Within PBE+D3, an atomically thin sheet of Bi3AsSeSTe4 (remark: doubtful) is found to have an electron affinity (EA) of 4.44 eV.